{"compound": "ordered Sn0.5Ge2.5Nb2", "space_group": "R3m, rhombohedral", "method": "AM05", "DOS within ~0.2 eV of E_F [states/eV per atom]": 0.838}
{"compound": "WCdInF6", "space_group": "P312", "method": "MS-PBEl", "remark": "doubtful: it relaxed to a cell whose proportions differ from the given one's by over 8%", "DOS within ~0.2 eV of E_F [states/eV per atom]": 1.629}
{"compound": "WRuAg2", "space_group": "I-4m2", "method": "DFT-r2SCAN", "DOS within ~0.2 eV of E_F [states/eV per atom]": 0.580, "mean magnitude of the group velocity on the Fermi surface [10⁵ m/s]": 2.940}
{"compound": "Hf5Mg", "space_group": "P4/mmm, tetragonal", "method": "DFT-HSE06", "DOS within ~0.2 eV of E_F [states/eV per atom]": 0.800}